DFT results

Q: What does optB88-vdW//rev-vdW-DF2 give for the reaction Ru(acac)3(g) + 1/2 H2(g) → Ru(s) + Hacac(g) + 2 CH2CO(g) + 5/2 C2H4(g) + CO2(g) (Hacac: acetylacetone (enol), acac: acetylacetonate) (remark: this method missed its lab check, putting depositions too far uphill)?
A: The electronic energy of reaction is 4.03 eV, the thermodynamic driving force as ΔG of reaction at 200 °C, each gas at 1 bar is -0.38 eV, the thermodynamic driving force as ΔG of reaction at 300 °C, each gas at 1 bar is -1.22 eV and the thermodynamic driving force as ΔG of reaction at 400 °C, each gas at 1 bar is -2.04 eV.

Task: estimate the PBE0-D3(BJ)/SMD//B3LYP-D4 result for the oxidative attack of Cl2 on the Ga–As bond of the Ga(OH)2(H2O)–AsH2 cluster model of GaAs in water (explicit solvation by 3 extra waters, 1 molar etchant, oxidation in more than one elementary step) (remark: this method missed its lab check; no saddle was found, so a constrained structure stands in for it; in ωB97M-V/SMD it lies below a neighboring minimum, so is no barrier from that side; includes the metal's uptake of water; the metal may hold too few waters).
Answer: relative free energy of transition state 1 from the separated reactants, As–Cl bond making and Cl–Cl bond breaking, 25 °C 4.6 kJ/mol